First-principles data

Mn4InC2As (P-6m2)
functional: r²SCAN
d(log moment)/d(log volume): 1.42
bulk modulus of elasticity: 140 GPa

CrIr3 (Pm-3m)
functional: r²SCAN
d(log moment)/d(log volume): 2.19
bulk modulus of elasticity: 314 GPa

Co$_2$Ti$_3$WP$_6$O$_{24}$ (R3, #146)
functional: r2SCAN+U
d(log moment)/d(log volume): 0.19
bulk modulus of elasticity: 133 GPa

CuFe$_2$Hf$_3$ (P4/mmm, #123)
functional: r²SCAN
d(log moment)/d(log volume): 3.25
bulk modulus of elasticity: 136 GPa